DFT results

At the r2SCAN level, a neutral Pd vacancy in Pd16S7 (space group I-43m) (site 8c at 0.12 0.12 0.12, Pd-rich) shows a formation energy of 0.50 eV.

At the r²SCAN with HSE06 band edges level, interstitial H in Ru3Al2Si3 (space group P-1) shows a donor level (1+/0) above E_v of 0.60 eV and a donor level (1+/0) below E_c of 0.00 eV.

According to r2SCAN, the neutral point defect Va_O in rubidium neodymium tetraphosphate (RbNdP4O12) (space group C2/c) (8f site at (0.1, 0.38, 0.44), O-rich conditions) has a formation energy of 4.00 eV.

At the r²SCAN with HSE06 band edges level, the point defect Al_Zr in burpalite (Na2CaZrSi2O7F2) (at the allowed chemical potentials that minimize its formation energy) (remark: further charges may be stable) shows a formation energy with the Fermi level at midgap of 0.37 eV.

At the r2SCAN level, a (103) slab of SrMn2As2 (space group I4/mmm) (Mn-terminated, with As beneath) shows a surface energy σ of 0.64 J m-2.

According to r2SCAN, an excess electron self-trapped as a small polaron in Sr3MoO6 (space group P2_1/c) has a self-trapping energy of 0.37 eV, an energy level below the conduction band minimum of 1.27 eV and a lattice distortion energy of 0.90 eV.

According to r²SCAN with HSE06 band edges, the point defect Ba_In in barium indium oxide (Ba2In2O5) (space group Ima2) (Wyckoff 4b, (x, y, z) = (0.25, 0.56, 0.03)) (remark: further charges may be stable) has a zero-phonon energy for electron capture at a centre of charge 0 of 1.27 eV, a d_FC (electron capture, initial charge state 0) of 0.94 eV, an average phonon energy ⟨ħω⟩ for electron trapping at a defect of charge 0 of 44 meV and a classical electron capture barrier for charge state 0 of 0.03 eV.

At the HSE06 level, a nearest-neighbor Sr_Zr–Ga_Zr pair in monoclinic zirconium(IV) oxide (remark: the host may rearrange around Ga_Zr–Sr_Zr(-1); the host may rearrange around Sr_Zr(0)) shows a complex binding energy for (Ga_Zr-Sr_Zr) (q = -1) formed from Ga_Zr (q = -1) + Sr_Zr (q = 0) (> 0 is attractive) of 1.44 eV.

According to r²SCAN with HSE06 band edges, the point defect Cr_Al in monoclinic strontium monoaluminate (Wyckoff site 2a, x = 0.22, y = 0.32, z = 0.71) has a ZPL energy for hole capture by the 0 charge state of 3.70 eV, an E_rel (h⁺ capture at q = 0) of 1.48 eV, an average vibrational quantum for hole capture by a center of charge 0 of 76 meV, a lower-bound Huang-Rhys factor for capture of a hole by the defect with charge 0 of 19.3, a classical barrier for nonradiative hole capture in charge state 0 of 0.84 eV and a peak emission energy E_em for hole capture at charge 0 (if radiative) of 2.23 eV.

At the HSE06 level, the point defect Al_i in orthorhombic aluminium molybdate shows a triple donor level (3+/2+) above E_v of 1.96 eV and a triple donor level (3+/2+) below E_c of 3.33 eV.

At the r²SCAN+U level, the (110) surface of NiSb2F8 (space group C2/c) (ending in 2 F over Sb) shows a surface energy σ of 0.16 J m-2.

At the HSE06 level, the point defect Se_i in Mg2OSe (space group Pmmn) (remark: further charges may be stable) shows a transition level (2+/0) above E_v of 0.26 eV, a transition level (2+/0) below E_c of 3.31 eV, a transition level (0/2-) above E_v of 2.73 eV and a transition level (0/2-) below E_c of 0.84 eV.

At the r2SCAN level, a (100) slab of ordered In0.25Al0.75P (space group P-43m) (terminated by a half layer of InAl, with 2 P beneath) shows a surface energy σ of 1.30 J m-2.

According to DD-RSH-CAM, the point defect Nb_Mo in bulk Janus 3R-molybdenum sulfoselenide has an acceptor level (0/1-) above E_v of 0.08 eV and an acceptor level (0/1-) below E_c of 1.26 eV.

At the HSE06 level, B on Ga's site next to Ga on As's site in zinc-blende GaAs (space group F-43m) (remark: B_Ga–Ga_As can rearrange into a lower defect) shows a complex binding energy for (B_Ga-Ga_As) (q = +1) formed from B_Ga (q = 0) + Ga_As (q = +1) (> 0 is attractive) of 0.54 eV, a complex binding energy for (B_Ga-Ga_As) (q = 0) formed from B_Ga (q = 0) + Ga_As (q = 0) (> 0 is attractive) of 0.55 eV and a complex binding energy for (B_Ga-Ga_As) (q = -1) formed from B_Ga (q = 0) + Ga_As (q = -1) (> 0 is attractive) of 0.46 eV.

At the HSE06 level, Ca2MnO3Cl (space group P4/nmm) shows a theoretical E_g (1L) of 2.98 eV.

At the r2SCAN level, a (10-10) slab of Li4TaNb3O12 (space group R3) (terminated by 4 O, with Li4TaNb3O4 beneath, from the bulk band edges) shows an ionization potential (IP) of 8.35 eV.

According to r²SCAN on a learned potential's paths, O migration by the vacancy mechanism in SrSnO3 (space group Imma) (charge: -2, path: the easiest that leads in all three directions) has a migration energy for three-dimensional diffusion of 0.74 eV.

At the r2SCAN level, ScTiN2 (space group R-3m) shows a volume per atom of 10.3 Å³ per atom.

At the r²SCAN with HSE06 band edges level, the point defect Ti_i in TiSnO4 (space group I4_1md) (remark: further charges may be stable) shows a photoluminescence linewidth at 300 K for recombination of a valence-band hole with the defect in charge state +3 of 0.66 eV.

According to r2SCAN, the (11-20) surface of BaB12H12 (space group P31c) (ending in half a plane of H over half a plane of H, half a plane of H, B, BH, B, half a plane of H and B, from the bulk band edges) has an ionization potential (IP) of 7.95 eV.

According to HSE06, a nearest-neighbor Si_Sc–Mg_Sc pair in cubic scandium sesquioxide (space group Ia-3) has a metastable acceptor level (0/1-) above E_v of 5.43 eV, a metastable acceptor level (0/1-) below E_c of 0.27 eV, a metastable double acceptor level (1-/2-) above E_v of 5.07 eV and a metastable double acceptor level (1-/2-) below E_c of 0.62 eV.

According to r2SCAN, a (20-1) slab of Mn2Fe (space group C2/c) (Mn-terminated, with Fe, Mn and Mn beneath) has a direction-averaged surface stress (tensile positive) of 0.9 N/m.

At the r²SCAN+rVV10 level, the neutral point defect Va_Cs in double perovskite Cs2AgAuCl6 (space group I4/mmm) (Cs-rich chemical potentials) shows an energy of formation with atoms fixed at their unrelaxed positions of 5.30 eV.